r2SCAN+rVV10 run on C6H6Br2Cl2CuN4 [P2_1/c] finished: CBM effective mass = 6.60 m₀